Computed values

formula, space group, case, method, remark, highest spin moment of any atom [μB]
haydeeite (Cl2Cu3H6MgO6), -, -, DFT-PBEsol, -, 0.630
Ga3Al5P5As3, Cm, "neutral P vacancy (site 4 of 5), 32-atom cell", TASK, -, 0.107
monoclinic BaCo2O3, P2/m, -, HISS, -, 0.928
Cs2NaCrF6, Fm-3m, "(110) surface, 6.1 Å film", LDA+U, -, 2.817
cubic Ba2IrMnO6, Fm-3m, -, DFT-r2SCAN, -, 3.469
BaCaSrFeO6, I-4, -, DFT-HSE06, -, 2.658
RbFeO6I, P312, "(11-20) surface, 10.1 Å film", r2SCAN+rVV10, "doubtful: the run may have ended in a false, metastable or unconverged electronic or spin state", 3.291
TaAgS2, P63/mmc, "neutral Ta vacancy, 32-atom cell", B3PW91, -, 0.142
VPtSe4, C2/m, -, BEEF-vdW, -, 1.184
tetragonal F6RaSr2, I4/mmm, "neutral interstitial H atom (H_i), 36-atom supercell", rMS-RPBEl, "doubtful: differences from other cells or methods may come from unequal k-meshes, smearings or other settings", 0.380
orthorhombic chromium selenide bromide, Pmmn, "free-standing 2D crystal, 2 ML", DFT (LDA), -, 2.720
orthorhombic FeNi5(010) surface, Cmmm, thickness t = 5.2 Å, DFT-HSE06, -, 3.214